According to r²SCAN+rVV10 on rev-vdW-DF2 geometries, an ordered monolayer of the thiol C18H38S (R-SH → RS* + ½ H2, R = octadecyl) on Ag(111) (clean surface) (packing density 5.56 molecules/nm², 2 per supercell) (remark: this kind of calculation missed its lab check; without the metal adatoms that real thiolates bind; such changes were mostly too negative) has a coating-induced work function change of -0.85 eV.
According to PBE0-D3(BJ)//ωB97X-D3(BJ), the gas-phase reaction Si(CH3)3(N(CH3)2) + SiF(OSiH3)3 → SiF(CH3)3 + Si(OSiH3)3(N(CH3)2) (second reactant: a molecular model of a fluoride; surface modeled: silica) (remark: not checked against measurements) has an enthalpy of reaction at 298 K of -18.8 kJ/mol.
At the ωB97M-V//PBE0-D3(BJ) level, the gas-phase reaction PH2(nPr) → PH + C3H8 (remark: not checked against measurements) shows a reaction enthalpy at 298 K of 201.1 kJ/mol, a ΔG (298 K, 1 bar) of 158 kJ/mol, a ΔG (500 K, 1 bar) of 128 kJ/mol and a ΔG (700 K, 1 bar) of 99 kJ/mol.
At the DFT-r2SCAN level, an O atom (bonded to 3 In and 1 Ga; 3.47 Å from the defect) at interstitial H (charge -1; as H on metal; nearest metals In at 1.8 Å, Ga at 1.9 Å, Ga at 2.5 Å, Ga at 2.8 Å and In at 3.8 Å) in amorphous InGaZnO4 cooled from the melt at 3 K/ps (remark: not checked against measurements; a learned potential made the glass; usually not the lowest form at this charge; includes a lasting rearrangement of the glass; without the cell's charged background, about 0.2 eV higher per unit of positive charge; with the core hole its sign may differ) shows an initial-state oxygen 1s core-electron binding energy minus its mean value in the film without defects of 0.87 eV and an initial-state oxygen 1s core-electron binding energy minus that of the same atom without the defect of 0.02 eV.
According to r²SCAN+rVV10, the etch step (*Ge)2(*GeH)GeH + F(g) → (*Ge)2(*GeH)Ge• + HF(g) (F• taking H) on (100) germanium with a 2×1 dimer reconstruction and every dimer atom singly H-terminated (periodic slab with a lateral area of 1.28 nm²) (remark: this method missed its lab check on barriers; a lower path may exist; no saddle was found; semilocal DFT tends to lower or remove radicals' barriers) has a barrier height above the first point on the reaction path of 0.00 eV and an effective barrier (largest energy rise from an earlier to a later state along the pathway, including desorption) of 0.19 eV.
At the r²SCAN+rVV10 level, the reaction Ga* + Cl* + CH4(g) → Ga(CH3)* + HCl(g) at a top Ga atom (originally bonded to 3 N and 2 Cl) on GaN(0001), with three Cl for every four top Ga atoms (lateral cell area of 1.05 nm²) (remark: not checked against measurements; the polar slab has an unscreened field) shows a reaction energy for uptake of the ligand of 1.36 eV.
At the DFT-HSE06 level, an O vacancy in amorphous In-Ga-Zn oxide (In:Ga:Zn = 1:3:6) (154-atom sample no. 8) (remark: a learned potential made the glass; not checked against measurements) shows a long-range Em from the lowest-energy site in the +2 charge state of 1.08 eV.
At the DFT-r2SCAN level, an O atom (bonded to 3 In and 1 Zn; 3.72 Å from the defect) at interstitial H (charge +1; as a hydroxyl; nearest metals In at 2.6 Å, In at 2.6 Å, In at 3.0 Å, Ga at 3.2 Å and In at 3.8 Å) in In-Ga-Zn oxide (amorphous, 3:1:1 metal atomic ratio) (remark: such values missed their lab check; a learned potential made the glass) shows a ¹⁷O quadrupolar coupling constant C_Q of -2.00 MHz and an asymmetry parameter η of the electric field gradient tensor of 0.62.
According to transition-state theory on r²SCAN+rVV10, RuO4 adsorbed on a full inhibitor layer of 1-hexyne (bound by BuCCH → C6H9* + ½ H2; 6.1 per nm²), less one molecule per cell, on bare (111) face of copper (cell footprint 1.48 nm², gas pressure set to 10 Pa) (remark: not checked against measurements; the inhibitors move aside, over an unknown barrier; with estimated vibrations) has a log10 of the equilibrium fractional coverage by the intact molecule at 250 °C, ignoring reactions of 0.0.
At the PBE0-D3(BJ)//ωB97X-D3(BJ) level, the gas-phase dissociation NHiPr → iPr + NH (parent molecule: isopropylaminyl radical) (remark: not checked against measurements) shows a 0 K bond dissociation energy of 3.26 eV.
According to transition-state theory with Eckart tunneling on PW6B95-D3(BJ)//ωB97X-D3(BJ), the MoBr3 + HBr abstraction channel of the gas-phase H + MoBr4 reaction (remark: not checked against measurements) has a log10 k at 100 °C (high-pressure limit, k in cm³ molecule⁻¹ s⁻¹) of -11.1, a log10 k at 200 °C (high-pressure limit, k in cm³ molecule⁻¹ s⁻¹) of -10.9, a log10 k at 300 °C (high-pressure limit, k in cm³ molecule⁻¹ s⁻¹) of -10.6 and a log10 k at 400 °C (high-pressure limit, k in cm³ molecule⁻¹ s⁻¹) of -10.5.
According to HSE06 on r²SCAN+rVV10 geometries, wurtzite Al0.75Sc0.25N with La on 16.7% of the cation sites ((0001) film at -2% biaxial strain, one quasi-random Al28Sc12La8N48 cell, lowest unconstrained path found for polarization reversal in 48 formula units) (remark: not checked against measurements; the path passes a structure below both polar states) has a ferroelectric switching barrier of 19.7 meV per formula unit.
According to RPBE ΔSCF on r²SCAN+rVV10 geometries, an O atom (in C8H10O2Ru; bonded to C, and to 2 W of the surface) of the adsorbed product of the step Ru(dmbd)(CO)3 → Ru(dmbd)(CO)2* + CO* (dmbd = 2,3-dimethylbutadiene) on bare W(110) (coverage 0.88 per nm²) (remark: its lab check passed, but had no case like this; the product may have lower forms) has an O 1s core-electron binding energy (CEBE) from EF on a scale anchored to one measured line of 531.49 eV.
At the transition-state theory on r²SCAN+rVV10 level, the reaction Mo(CO)6 → Mo(CO)5* + CO* at a full inhibitor layer of butanethiol (bound by BuSH → C4H9S* + ½ H2; 5.9 per nm²), less one molecule per cell, on bare Mo(110) (1.54 nm² cell, gas at 10 Pa) (remark: not checked against measurements; a higher saddle may lie on the way; from a constrained structure, not a true saddle; the inhibitors move aside, over an unknown barrier; the product can fall back, so it assumes a further step that takes 1 s; with estimated vibrations) shows a log10 of the net rate per site in s⁻¹ at 150 °C, ignoring competing reactions of 4.2, a log10 of the net rate per site in s⁻¹ at 250 °C, ignoring competing reactions of 1.3 and a log10 of the net rate per site in s⁻¹ at 350 °C, ignoring competing reactions of -1.3.
At the rev-vdW-DF2 level, the band of the symmetric Si-F stretch of F bonded to Si (one mode per cell) on amorphous SiO2 with 4.1 F atoms/nm² (lateral cell size 1.5 nm²) (remark: one small patch, and a learned potential made the glass) shows a mean bond distance of the stretching bonds of 1.591 Å.
According to r²SCAN+rVV10, rutile-phase TiO2 with 3 substitutional Zr on the Ti sublattice per 8-formula-unit supercell (single SQS, zero stress, space group Cm, ideal rutile axes with a ≤ b) (remark: not checked against measurements; undoped rutile TiO2 comes out much too soft; includes local shifts around the defects) has a mean polar displacement Δ_Ti along a of 0.003 Å, an average polar displacement of Ti along b of 0.094 Å and an average Ti polar off-centering along c of 0.000 Å.
At the detailed balance with unit sticking on rev-vdW-DF2 level, CH3NC(CH3)NCH2 on Ni-terminated δ-Ni2Si(100), indexed with b < a < c (remark: this method missed its lab check on binding energies) shows a log10 of the thermal desorption rate constant k_des in s⁻¹ at 200 °C of -9.8, a log10 of the thermal desorption rate constant k_des in s⁻¹ at 300 °C of -4.9 and a log10 of the thermal desorption rate constant k_des in s⁻¹ at 400 °C of -1.4.
According to HSE06-D3(BJ)//r²SCAN+rVV10, the reaction AcOH → OAc* + H* (by O-H scission; AcOH = acetic acid) on a-Ta2O5 slab with 4.7 surface OH per nm² (lateral cell area: 1.27 nm²) (remark: not checked against measurements; one patch of a glass that a learned potential made; the slab has a lower form) has a reaction energy from the separated reactants to the adsorbed products of -1.16 eV.
According to transition-state theory on ωB97M-V//r²SCAN+rVV10, the reaction Si-H* + HfBr4 → Si-HfBr3* + HBr (ligand exchange on a hydrogen-ended surface) on H-saturated Si(100)-(2×1) dimer surface, one H per dimer atom (1.18 nm² slab cell) (remark: not checked against measurements; the products lie above the transition state) has a log₁₀ of the rate of crossing the barrier from the gas, per free site, in s⁻¹, at p = 1 Torr and T = 100 °C of -15.7, a log₁₀ of the rate of crossing the barrier from the gas, per free site, in s⁻¹, at p = 1 Torr and T = 200 °C of -12.1, a log₁₀ of the rate of crossing the barrier from the gas, per free site, in s⁻¹, at p = 1 Torr and T = 300 °C of -9.7, a log₁₀ of the rate of crossing the barrier from the gas, per free site, in s⁻¹, at p = 1 Torr and T = 400 °C of -8.0, a log10 k_ads→TS (k in s⁻¹) at 100 °C of -10.6 and a log10 k_ads→TS (k in s⁻¹) at 200 °C of -5.5.
According to scalar-relativistic MP2, a neutral Ni atom interacting with a neutral In atom in vacuum (lowest-lying state found, central collision (b = 0), energy in the centre-of-mass frame) (remark: not checked against measurements; far from CCSD(T), as second order isn't enough) has an internuclear separation at closest approach for E = 1 eV of 1.750 Å, an internuclear separation at closest approach for E = 3 eV of 1.682 Å and an internuclear separation at closest approach for E = 10 eV of 1.536 Å.
At the LAK on r²SCAN geometries level, an In atom (bonded to 6 O; 2.89 Å from the defect) at interstitial H (charge -1; as a hydroxyl; nearest metals In at 2.6 Å, In at 2.6 Å, Zn at 2.7 Å, In at 2.7 Å and In at 2.9 Å) in amorphous In-Zn mixed oxide with a molar In-to-Zn ratio of 1:1 (remark: such values missed their lab check, which had only other elements; a learned potential made the glass; it may ionize in a larger cell; metals trap two of the electrons, and in HSE06 such forms are almost never as stable as charge +1; the sign means little, as η is near 1) shows a ¹¹⁵In quadrupole coupling C_Q (eQV_zz/h) of 137 MHz.
According to r²SCAN + Boltzmann transport with a constant mean free path, tetragonal BaMg2Pb2 [P4/nmm] (DFT-r2SCAN optimised crystal structure) (remark: this method missed its lab check; the mean Hall coefficient's sign depends on the scattering that is assumed; so anisotropic that a polycrystal's value can lie far from the mean; numerically unsure, as it hardly conducts in one direction) has an ordinary Hall coefficient for B ∥ a and ωcτ ≪ 1 at 295 K (RH < 0 for electrons) of 8.72 ×10⁻¹⁰ m³/C, a RH (ordinary, B → 0, B ∥ c, T = 295 K, negative if electron-like) of 3.90 ×10⁻¹⁰ m³/C and a direction-averaged initial slope dρ_H/dB of the ordinary Hall resistivity at 295 K (negative if electron-like) of 7.11 ×10⁻¹⁰ m³/C.
At the ωB97M-V/SMD//B3LYP-D4 level, the second intermediate in the aqueous cleavage of the Si-O bond of SiF3-OGe(OH)3 (a cluster model of SiGe's oxide) by HF2⁻ (3 further explicit waters, etchant at 1 mol/L, associative path; at this point: adduct) shows a Wiberg bond index of the Si–O bond to the leaving group of 0.40, an intrinsic atomic orbital (IAO) charge on the Si center of 2.01 e and an intrinsic atomic orbital (IAO) charge of the departing oxygen of -0.80 e.
According to DFT-HSE06, Nb2AlC MAX phase [P63/mmc] (DFT-r2SCAN optimised crystal structure) has an average Fermi velocity of 6.95 ×10⁵ m/s.